{"compound": "Hf1 N4 Ti3", "space_group": "C2/m", "method": "r2SCAN+D3(BJ)-ATM", "electronic density of states near the Fermi level (within about 0.4 eV) [states/eV per atom]": 0.406}
{"compound": "Cu2 Pd1", "space_group": "I4/mmm", "method": "HSEsol", "electronic density of states near the Fermi level (within about 0.4 eV) [states/eV per atom]": 0.176}
{"compound": "La3YIn4", "space_group": "P4/mmm", "method": "r2SCAN+SOC", "electronic density of states near the Fermi level (within about 0.4 eV) [states/eV per atom]": 0.614}
{"compound": "Al1 Mg5 Pd1", "space_group": "P4/mmm", "method": "BEEF-vdW", "electronic density of states near the Fermi level (within about 0.4 eV) [states/eV per atom]": 0.347}
{"compound": "α-Ta2C", "method": "OFR2", "electronic density of states near the Fermi level (within about 0.4 eV) [states/eV per atom]": 0.271}
{"compound": "C2 In1 Sn1 Y4", "space_group": "P-6m2", "system": "neutral Y on the In site (Y(In)), 32-site supercell", "method": "r2SCAN+rVV10+SOC", "electronic density of states near the Fermi level (within about 0.4 eV) [states/eV per atom]": 0.420}
{"compound": "ζ-Cu10Sn3", "space_group": "P6_3/m", "method": "HISS", "electronic density of states near the Fermi level (within about 0.4 eV) [states/eV per atom]": 0.164}
{"compound": "Ni2 Te1 Y2", "space_group": "P-6m2", "method": "HSE06", "electronic density of states near the Fermi level (within about 0.4 eV) [states/eV per atom]": 0.646}
{"compound": "C5 Mo1 Nb1 W3", "space_group": "P3m1", "system": "neutral vacancy on the Mo sublattice (V(Mo)), 40-site supercell", "method": "HSE12s", "electronic density of states near the Fermi level (within about 0.4 eV) [states/eV per atom]": 0.225}
{"compound": "Sn9 Sr1 Y2", "space_group": "P4/mmm", "method": "HSE06", "electronic density of states near the Fermi level (within about 0.4 eV) [states/eV per atom]": 0.413}
{"compound": "Ca2 Ir1 Rh3", "space_group": "R-3m", "system": "neutral vacancy on the Rh sublattice (V(Rh)), 24-site supercell", "method": "HSE06", "remark": "doubtful: the average over energy may be far from the value at the Fermi level itself, and can even change the other way", "electronic density of states near the Fermi level (within about 0.4 eV) [states/eV per atom]": 0.476}
{"compound": "In1 N2 Ti3", "space_group": "P6_3/mmc", "system": "neutral Ti on the In site (Ti(In)), 48-site supercell", "method": "r2SCAN+SOC", "electronic density of states near the Fermi level (within about 0.4 eV) [states/eV per atom]": 0.528}
{"compound": "Al1 Hf1 N1 Ti2", "space_group": "Cmcm", "system": "neutral vacancy on the Ti sublattice (V(Ti)), 30-site supercell", "method": "HSE06", "electronic density of states near the Fermi level (within about 0.4 eV) [states/eV per atom]": 0.418}
{"compound": "Ba3 In1 O9 Ti2", "space_group": "P-3m1", "system": "neutral Ti self-interstitial (Ti(i)), 30-site supercell", "method": "PBEsol", "electronic density of states near the Fermi level (within about 0.4 eV) [states/eV per atom]": 0.046, "total magnetization of the cell [μB]": 0.000, "largest local spin magnetic moment μ_spin [μB]": 0.000}
{"compound": "La6 P5 S1", "space_group": "C2/m", "method": "PBEsol", "electronic density of states near the Fermi level (within about 0.4 eV) [states/eV per atom]": 0.208}
{"compound": "K2Mo3As3", "space_group": "P-6m2", "method": "HSE06", "electronic density of states near the Fermi level (within about 0.4 eV) [states/eV per atom]": 0.316}